## gaseous FeF2(CO)4, name: tetracarbonyldifluoroiron
r2SCAN-D4//ωB97X-D3(BJ) results
remark: not checked against measurements
vertical detachment energy (VDE) of the structurally rearranged anion: 3.53 eV

## amorphous HfO₂ MIM capacitor with Pt(111) electrodes, Hf atom (bonded to 7 O at 2.07 to 2.37 Å; 5.5 Å into the amorphous HfO2 from the electrode's outer plane) in a stack
PBEsol ΔSCF on r2SCAN geometries results
remark: atoms' shifts narrowly missed their lab check; one small model of the interface; the stack has a lower, rebuilt form; the shift's zero is unsure by a few tenths of an eV; the frozen core made Hf's shifts 21% too large in test molecules
hafnium 4f binding energy minus its average over the amorphous HfO₂ region 3 to 5.5 Å away from the metal: 0.20 eV
initial-state contribution to the Hf 4f core-level shift relative to the mean line in the amorphous HfO₂ at 3 to 5.5 Å from the metal: 0.20 eV
total minus initial-state Hf 4f core-level shift (both relative to the mean line in amorphous HfO₂ at 3 to 5.5 Å from the metal): 0.00 eV

## elementary step AlH(CH₃)₂* + CuI* → AlH(CH₃)₂I* + Cu* on Al-terminated θ-CuAl₂(001)
optB88-vdW//rev-vdW-DF2 results
remark: this method puts whole depositions too far uphill; the surface itself rearranges
Δ_rE for separately adsorbed species: 0.16 eV

## H at the asymmetric 52.2° grain boundary (3 -4 0)/(2 -11 10) (Σ75) in bcc Mo, lowest arrangement found, 2.69 solute atoms per nm²
LAK + Landauer transport results
remark: the same calculation in r2SCAN missed its lab check on pure metals' clean boundaries
impurity-induced excess boundary resistance (resistance × area): 0.024 fΩ m²
RA product: 1.02 fΩ m²
⟨R⟩ for electrons impinging from the (3 -4 0) grain: 54.1 %
⟨R⟩ for electrons impinging from the (2 -11 10) grain: 53.4 %
specific Landauer conductance (per unit area): 0.5257 ×10¹⁵ S/m²

## polar o-phase (Pca21) ZrO₂ (111) film with 3 layers of metal ions and vacuum on both sides, polar axis c, with 1 × (F⁻ added on the positive face and O replaced by F on the negative face) per 46 Å² cell
r2SCAN+rVV10 results
remark: the same calculation in HSE06 missed its lab check; the k-mesh can miss a band edge
ionisation energy from the bulk band edge (polarisation's positive face): 7.59 eV
ionisation potential from the bulk valence band maximum at the negatively polarised face: 7.27 eV

## unimolecular decomposition of Sc(SiH₃)Cl₂(g) to Sc(SiH₃)Cl(g) and Cl(g)
B2GP-PLYP-D3(BJ)//ωB97X-D3(BJ) results
remark: not checked against measurements
bond dissociation energy (BDE) at 0 K: 5.32 eV

## amorphous In-Ga-Zn oxide (In:Ga:Zn = 5:1:3), O atom (bonded to 4 In at 2.18 to 2.47 Å), defect-free, quenched sample 1
DFT-r2SCAN results
remark: such values missed their lab check; a learned potential made the glass
¹⁷O QCC (C_Q): 2.69 MHz
EFG tensor asymmetry: 0.85

## methylated amorphous SiO₂ with 2.8 × 10¹⁴ Si-CH₃/cm² and 1.4 × 10¹⁴ OH/cm² (SiOCH model), (1-ethyl-1,4-cyclohexadiene)(ethylbenzene)ruthenium adsorbed, 1.45 nm² cell
transition-state theory on ωB97M-V//r2SCAN+rVV10 results
remark: not checked against measurements; one patch of a glass that a learned potential made; the slab may have a lower form
Arrhenius E_a for molecular desorption at 250 °C: 0.90 eV
base-10 logarithm of the rate constant for desorption of the intact molecule in s⁻¹ at 150 °C: 7.6
base-10 logarithm of the rate constant for desorption of the intact molecule in s⁻¹ at 250 °C: 9.7
base-10 logarithm of the rate constant for desorption of the intact molecule in s⁻¹ at 350 °C: 11.1
base-10 logarithm of the rate constant for desorption of the intact molecule in s⁻¹ at 450 °C: 12.0

## one H2O molecule on free-standing monolayer h-BN with a divacancy, in its physisorption well
r2SCAN+rVV10 results
remark: the molecule can also react with the sheet
longest O-H bond length in the molecule: 0.969 Å
maximum displacement of the membrane atoms: 0.04 Å
total m_spin: 0.00 μB

## splitting of surface-bound HCHO into surface-bound CH₂ and one oxygen adatom on the (001) face of beta-Mo₂N terminated by molybdenum and nitrogen
harmonic transition-state theory on rev-vdW-DF2 results
remark: this method missed its lab check on barriers
base-10 logarithm of the forward reaction rate constant in s⁻¹ at 200 °C: 2.5
base-10 logarithm of the forward reaction rate constant in s⁻¹ at 300 °C: 4.4
base-10 logarithm of the forward reaction rate constant in s⁻¹ at 400 °C: 5.8
log10 k_b (s⁻¹ per site, unit coverages) at 300 °C: -1.1
common logarithm of the reaction probability per molecule striking the surface from the gas at 300 °C: 0.0

## Heusler Rh₂CuSn, (001) top surface, current in that plane and perpendicular to [110], single crystal with fully diffuse surfaces
r2SCAN + a Boltzmann size-effect model results
remark: not checked against measurements; its bulk resistivity comes from a calculation that missed its lab check
electrical resistivity at T = 295 K for a square cross-section interconnect line with 5 nm width: 34.4 μΩ cm
electrical resistivity at T = 295 K for a square cross-section interconnect line with 10 nm width: 19.7 μΩ cm
electrical resistivity at T = 295 K for a square cross-section interconnect line with 20 nm width: 12.1 μΩ cm

## amorphous Ta₂O₅ with 4.7 OH/nm², reaction [C2H5O]* + MoO2Cl2 → Cl* + [C2H5O]MoO2Cl at a full inhibitor layer of ethanol (bound by EtOH + OH* → C2H5O* + H2O; 4.7 per nm²), 1.27 nm² cell
optB88-vdW//r2SCAN+rVV10 results
remark: not checked against measurements; from a constrained structure, not a true saddle; one patch of a glass that a learned potential made; the products lie above the transition state; the slab has a lower form
apparent activation energy relative to the separated reactants: -0.66 eV

## gas-phase reaction TaCl₃(NH₂)⁻ → TaCl₃⁻ + NH₂
ωB97M-V//ωB97X-D3(BJ) results
remark: not checked against measurements; spin-contaminated; a ground state's spin is unsure
reaction energy for dissociation at 0 K: 4.18 eV

## EtCOOH adsorbed on bare Cu2O(111), coverage 0.81 per nm², intact
r2SCAN+rVV10 results
E_def(surface): 0.44 eV
deformation energy of the adsorbate: 0.32 eV
adsorbate-slab interaction energy, excluding deformation energies: -2.41 eV
nonlocal dispersion contribution to the adsorption energy: -0.27 eV

## bare Ru(0001), adsorbed product of the step OMe* → H2C=O* + H* (earlier: OMe is adsorbed alone), coverage 0.99 per nm²
r2SCAN on r2SCAN+rVV10 geometries results
remark: the product may have lower forms
work function (WF) of the surface with the adsorbed species: 4.88 eV

## substitutional Zn on the Ti site in amorphous TiN, mean over sites
DFT-r2SCAN results
remark: a learned potential made the glass
atoms-in-molecules (AIM) charge on Zn: 1.05 e
Bader volume of Zn: 10.6 Å^3
Zn magmom: 0.0 μB
nearest-neighbor distance of Zn: 2.00 Å